Calculated properties

HgTi2C [R-3m] was studied in PET-OMat-S (machine-learned potential), where its E_f equals -0.62 eV/atom.